Relaxed structures from a DFT study of an interstitial N2 molecule in amorphous Ga-Zn oxide (Ga:Zn = 2:1)

They can include metastable forms and reference structures, such as a clean host or a free molecule. Learned potentials proposed many of the starting structures, and made any amorphous part.

A periodic cell (Ga48N2O96Zn24), relaxed in r2SCAN:
170
Lattice="12.7984 0 0 0 12.7984 0 0 0 12.7984" pbc="T T T"
O 0.469 0.431 0.08
Ga 8.301 3.224 0.067
Ga 12.626 4.756 0.131
O 7.702 9.289 0.112
O 10.377 1.532 0.426
O 6.635 4.191 0.406
O 5.281 11.132 0.726
Zn 12.63 7.886 0.811
Ga 9.632 12.646 0.764
Ga 3.455 1.42 0.949
O 9.029 6.597 0.89
O 9.743 4.079 1.022
Ga 4.591 7.514 1.015
O 5.326 1.445 1.087
O 12.414 3.125 1.203
Zn 3.073 4.608 1.172
Zn 7.223 5.896 1.2
O 7.795 12.637 1.204
Zn 9.066 8.523 1.382
Ga 6.517 9.958 1.398
O 12.128 6.016 1.536
O 2.495 2.816 1.664
O 10.98 8.859 1.72
Ga 10.709 2.727 1.809
Ga 6.017 3.029 1.777
O 2.751 12.765 1.789
O 3.885 6.167 2.02
Zn 0.856 12.552 1.953
O 7.77 2.582 2.054
Zn 10.299 5.628 2.122
O 10.681 12.054 2.099
O 5.648 8.509 2.198
Zn 4.034 11.507 2.231
O 1.122 7.832 2.288
Ga 11.453 10.508 2.525
O 0.494 10.699 2.495
Ga 0.96 2.792 2.647
O 7.594 10.513 2.8
O 4.805 3.775 2.923
Ga 7.162 12.312 2.918
O 0.227 1.189 3.048
O 6.723 5.824 3.02
O 3.436 9.827 2.994
Ga 0.493 6.283 3.145
Ga 1.65 9.378 3.097
O 0.519 4.401 3.422
O 5.394 12.297 3.42
O 10.306 2.326 3.52
Ga 4.939 5.713 3.539
O 8.663 8.073 3.46
Ga 8.461 2.35 3.743
Zn 10.598 8.149 3.666
O 9.65 5.413 3.939
Ga 4.792 8.954 3.896
O 8.118 0.532 4.045
Ga 8.056 6.374 4.128
O 10.921 9.952 4.226
Zn 11.59 1.077 4.279
O 11.908 6.956 4.262
Zn 7.749 9.492 4.526
Ga 4.049 3.224 4.571
O 4.569 7.296 4.599
O 2.243 2.94 4.684
O 1.624 6.218 4.72
O 1.684 9.216 4.935
O 2.749 12.497 4.934
Ga 4.559 0.004 4.96
O 7.702 3.393 4.988
O 5.081 1.815 5.124
O 5.88 9.85 5.051
O 4.483 4.896 5.225
Ga 10.979 5.696 5.232
Ga 1.159 4.453 5.283
Zn 1.819 1.223 5.697
O 7.407 6.772 5.731
O 10.585 12.377 5.66
Zn 8.595 12.468 5.664
Ga 1.479 7.671 5.843
Zn 2.014 10.946 5.764
O 12.723 1.436 5.851
O 12.11 4.453 5.893
Ga 11.205 10.602 5.876
Ga 6.677 2.442 6.102
Ga 4.301 6.452 6.27
O 8.025 10.67 6.293
O 0.103 10.932 6.433
O 10.198 6.675 6.625
O 5.085 12.291 6.64
O 7.658 0.989 6.763
Ga 6.062 10.721 6.775
Ga 11.602 0.507 6.93
O 1.839 4.573 7.064
O 2.833 7.233 7.056
Ga 8.412 6.424 7.166
O 0.19 7.525 7.176
O 10.432 9.633 7.255
O 2.774 1.662 7.407
O 10.451 1.877 7.358
Zn 11.519 3.443 7.364
O 5.7 2.98 7.524
Ga 11.268 7.971 7.531
Zn 4.66 1.27 7.657
O 5.432 6.364 7.736
O 5.065 9.316 7.69
O 2.404 10.795 7.719
Ga 8.88 1.269 8.065
Zn 1.497 6.227 8.131
Ga 2.073 3.15 8.158
O 8.094 4.986 8.232
Ga 8.678 10.726 8.155
Ga 0.621 10.994 8.223
O 7.958 7.897 8.271
Zn 6.079 4.642 8.417
Ga 6.08 7.939 8.441
O 12.46 12.617 8.375
O 6.84 11.23 8.489
O 9.5 12.367 8.572
O 0.245 2.824 8.705
Ga 3.626 9.936 8.741
O 10.796 4.335 9.022
O 10.931 7.603 9.299
O 8.391 2.347 9.406
Ga 0.168 1.142 9.53
Ga 9.032 4.071 9.527
O 5.227 1 9.577
Ga 9.23 8.153 9.673
O 0.202 10.058 9.669
O 0.789 5.595 9.819
O 8.887 9.93 9.846
Ga 5.789 12.018 9.778
O 2.781 3.375 9.851
O 2.766 8.678 9.863
Ga 12.343 4.196 9.964
O 1.742 0.508 10.113
O 4.339 10.955 10.118
O 5.734 8.127 10.235
Zn 6.61 2.303 10.252
O 6.149 4.181 10.286
Zn 10.224 12.597 10.332
Zn 3.466 1.623 10.361
Zn 12.367 7.075 10.551
O 11.544 1.101 10.666
O 3.888 5.94 10.803
Ga 4.011 7.727 10.843
Ga 1.356 9.475 10.934
O 8.682 7.136 11.057
Ga 2.577 4.669 11.182
O 8.897 4.321 11.369
O 6.665 12.016 11.382
O 12.657 3.354 11.542
Zn 8.119 10.714 11.489
O 11.444 5.75 11.731
Zn 7.001 7.843 11.669
Ga 5.376 4.886 11.761
O 0.527 8.121 11.841
N 10.845 9.417 11.788
Ga 1.822 12.586 11.816
O 9.546 11.902 11.922
O 7.442 1.843 11.995
Ga 9.642 5.875 12.032
N 11.508 10.269 11.956
O 2.123 10.792 11.984
O 3.434 0.712 12.056
Zn 4.101 10.569 12.068
Ga 12.084 1.739 12.351
O 3.955 3.87 12.365
O 3.926 8.57 12.491
O 1.604 5.181 12.686
O 5.882 6.598 12.707
Ga 6.533 0.435 12.782

A periodic cell (Ga48N2O96Zn24), relaxed in HSE06:
170
Lattice="12.7984 0 0 0 12.7984 0 0 0 12.7984" pbc="T T T"
Ga 8.294 3.258 0.048
O 0.476 0.438 0.083
Ga 12.615 4.76 0.12
O 7.692 9.289 0.123
O 10.395 1.507 0.427
O 6.63 4.194 0.407
O 5.258 11.089 0.745
Zn 12.637 7.881 0.812
Ga 9.632 12.635 0.766
O 9.021 6.591 0.879
Ga 3.459 1.412 0.954
O 9.735 4.062 1.011
Ga 4.593 7.503 1.016
O 5.331 1.458 1.069
O 12.399 3.132 1.197
Zn 3.065 4.608 1.161
Zn 7.216 5.896 1.202
O 7.796 12.639 1.213
Zn 9.071 8.517 1.378
Ga 6.507 9.944 1.409
O 12.13 6.008 1.531
O 2.507 2.813 1.663
O 10.981 8.86 1.708
Ga 10.695 2.712 1.793
Ga 6.02 3.032 1.779
O 2.764 12.765 1.801
O 3.892 6.157 2.017
Zn 0.869 12.554 1.958
O 7.764 2.582 2.059
Zn 10.297 5.617 2.1
O 10.674 12.025 2.084
O 5.636 8.498 2.203
Zn 4.035 11.497 2.249
O 1.12 7.829 2.297
Ga 11.47 10.501 2.512
O 0.507 10.692 2.477
Ga 0.952 2.8 2.604
O 7.574 10.507 2.811
O 4.817 3.773 2.929
Ga 7.161 12.304 2.923
O 0.236 1.204 3.038
O 6.723 5.834 3.022
O 3.43 9.822 3.022
Ga 0.488 6.279 3.144
Ga 1.646 9.373 3.106
O 0.559 4.401 3.401
O 5.397 12.305 3.424
O 10.299 2.316 3.504
Ga 4.943 5.711 3.536
O 8.672 8.073 3.46
Ga 8.458 2.332 3.739
Zn 10.608 8.163 3.668
O 9.646 5.406 3.92
Ga 4.79 8.946 3.901
O 8.116 0.517 4.049
Ga 8.066 6.373 4.119
O 11.888 6.928 4.243
O 10.976 9.95 4.214
Zn 11.619 1.137 4.29
Zn 7.728 9.469 4.532
Ga 4.057 3.23 4.573
O 4.572 7.291 4.597
O 2.26 2.948 4.709
O 1.611 6.215 4.72
O 1.664 9.214 4.942
O 2.759 12.497 4.946
Ga 4.56 0.016 4.957
O 7.717 3.373 4.99
O 5.085 1.822 5.125
O 5.873 9.838 5.063
O 4.489 4.901 5.219
Ga 10.974 5.666 5.213
Ga 1.164 4.448 5.274
Zn 1.837 1.231 5.702
O 7.436 6.789 5.721
O 10.578 12.337 5.692
Zn 8.606 12.462 5.673
Ga 1.492 7.663 5.843
Zn 2.019 10.944 5.776
O 12.733 1.403 5.859
O 12.106 4.414 5.854
Ga 11.231 10.578 5.875
Ga 6.684 2.433 6.099
Ga 4.31 6.45 6.266
O 7.998 10.678 6.349
O 0.115 10.967 6.441
O 10.21 6.619 6.627
O 5.09 12.302 6.629
O 7.676 0.996 6.763
Ga 6.042 10.73 6.783
Ga 11.609 0.47 6.928
O 2.843 7.221 7.046
O 1.82 4.562 7.064
Ga 8.421 6.425 7.161
O 0.202 7.491 7.164
O 10.476 9.564 7.2
O 10.471 1.855 7.35
O 2.779 1.667 7.423
Zn 11.527 3.43 7.355
O 5.715 2.977 7.519
Ga 11.281 7.93 7.51
Zn 4.666 1.278 7.662
O 5.444 6.369 7.723
O 5.073 9.327 7.712
O 2.41 10.792 7.732
Ga 8.894 1.29 8.059
Zn 1.49 6.213 8.119
Ga 2.069 3.15 8.161
O 8.102 4.993 8.229
Ga 8.583 10.8 8.204
Ga 0.627 10.995 8.227
O 7.956 7.883 8.272
Zn 6.093 4.644 8.41
Ga 6.083 7.935 8.441
O 12.449 12.604 8.392
O 6.777 11.28 8.517
O 9.47 12.39 8.603
O 0.248 2.813 8.707
Ga 3.63 9.941 8.758
O 10.806 4.322 9.016
O 10.927 7.604 9.284
O 8.399 2.367 9.394
Ga 0.164 1.134 9.528
Ga 9.044 4.085 9.519
O 5.21 1.022 9.594
Ga 9.237 8.18 9.645
O 0.219 10.048 9.662
O 0.777 5.591 9.814
O 8.842 9.942 9.836
Ga 5.747 12.047 9.823
O 2.762 3.383 9.855
O 2.775 8.683 9.873
Ga 12.353 4.184 9.955
O 1.731 0.507 10.119
O 4.323 10.956 10.142
Zn 6.618 2.32 10.239
O 5.732 8.12 10.231
O 6.142 4.191 10.284
Zn 3.445 1.632 10.369
Zn 10.217 12.614 10.352
Zn 12.36 7.07 10.545
O 11.553 1.099 10.672
O 3.884 5.943 10.798
Ga 4.014 7.724 10.843
Ga 1.356 9.47 10.935
O 8.704 7.19 11.057
Ga 2.58 4.674 11.18
O 8.886 4.361 11.355
O 6.641 12.036 11.412
O 12.63 3.359 11.543
Zn 8.095 10.722 11.507
O 11.434 5.765 11.74
Zn 7.003 7.843 11.663
Ga 5.371 4.894 11.754
O 0.514 8.125 11.835
N 10.882 9.479 11.77
Ga 1.816 12.585 11.817
O 9.523 11.903 11.925
O 7.464 1.865 11.986
Ga 9.637 5.909 12.011
N 11.544 10.321 11.956
O 2.107 10.792 11.985
O 3.411 0.723 12.063
Zn 4.078 10.548 12.089
Ga 12.088 1.737 12.351
O 3.955 3.886 12.357
O 3.916 8.546 12.495
O 1.595 5.167 12.675
O 5.882 6.598 12.701
Ga 6.564 0.474 12.788
